Formula & Space group & System & Method & Remark & Conduction-band effective mass [m_e] \\
\hline
COTe & R3m & uniaxially strained by -1% along [11-20] & vdW-DF-cx & doubtful & 1.15 \\